Q: What does r2SCAN+rVV10 give for the (11-21) surface of Mg2TeSe in P63/mmc (remark: perhaps lowered by a distortion)?
A: The surface energy is 0.65 J/m2.

Q: What does r2SCAN, of the electrons alone, at long wavelengths give for TiSnO4 in Cmm2?
A: The birefringence is 0.222 and the refractive index is 2.250.

Task: estimate the DFT-r2SCAN result for AlBe<sub>2</sub>CuSe<sub>4</sub> in I-4.
Answer: net magnetic moment 0.00 μB/atom

Q: What does DFT-r2SCAN give for Cu<sub>6</sub>PdZn in Fm-3m?
A: The density is 9.42 g/cm³, the energy above competing phases is 70 meV/atom, the cohesive energy is 3.70 eV/atom and the states at Fermi level is 0.28 per eV per atom.

Experimentally, ZnSnP2 (chalcopyrite, I-42d) has a density of 4.527 g/cm³ (X-ray).
Task: estimate the DFT-r2SCAN result for ZnSnP2 in P-4m2.
Answer: density 4.52 g/cm³, energy above competing phases -24 meV/atom and cohesive energy 3.15 eV/atom

Q: What does r2SCAN, static, by perturbation theory give for P<sub>2</sub>PbS<sub>6</sub> in Fdd2?
A: The largest static d for like polarisations is 38.10 pm/V and the powder-averaged static d is 24.03 pm/V.

Task: estimate the DFT-r2SCAN result for Au<sub>2</sub>Lu<sub>3</sub>PtSn<sub>3</sub> in Imm2.
Answer: phonon-limited resistivity at 300 K 22.1 μΩ cm

Task: estimate the DFT-r2SCAN result for the (001) surface of U2Mn2C3 in C2/m.
Answer: work function 3.38 eV

Task: estimate the TASK result for ordered In<sub>0.75</sub>GaAl<sub>0.25</sub>Se<sub>3</sub>S<sub>2</sub> in P1.
Answer: calculated band gap 2.23 eV

Q: What does r2SCAN+D4 give for Ag<sub>4</sub>Li<sub>2</sub>Te<sub>3</sub>(1 0 -2) surface in P2<sub>1</sub>/c?
A: The surface energy is 0.35 J/m2.

Q: What does DFT-r2SCAN give for Ag<sub>5</sub>Ca in F-43m?
A: The phonon-limited resistivity at 300 K along the best direction in r2SCAN is 12.42 μΩ cm, the ratio of the highest to the lowest resistivity by direction in r2SCAN is 1.00, the phonon-limited resistivity at 77 K by Ziman's formula in r2SCAN is 2.76 μΩ cm, the rise of the phonon-limited resistivity with temperature at 300 K in r2SCAN is 0.341 % per K, the Drude lifetime of the electrons at 300 K in r2SCAN is 11.4 fs and the plasma energy in r2SCAN is 5.88 eV.

Task: estimate the DFT-r2SCAN result for Ge<sub>7</sub>Ni<sub>16</sub>Ti<sub>6</sub> in Fm-3m.
Answer: density 8.01 g/cm³, energy above competing phases 30 meV/atom, cohesive energy 4.97 eV/atom and states at Fermi level 0.59 per eV per atom

Task: estimate the DFT-HSE06 result for C<sub>2</sub>MoTi in P6<sub>3</sub>/mmc.
Answer: calculated band gap 0.00 eV

Task: estimate the r2SCAN+rVV10 result for As<sub>2</sub>CdSi<sub>5</sub> in P-4m2.
Answer: calculated band gap 0.10 eV

Q: What does DFT-HSE06 give for MoNbO<sub>4</sub> in P-42<sub>1</sub>m?
A: The calculated least direct gap is 1.63 eV, the density is 5.97 g/cm³ and the energy above competing phases is 11 meV/atom.

Task: estimate the DFT-r2SCAN result for GeK<sub>4</sub>Ru in P4/nmm.
Answer: volume 51.9 Å³/atom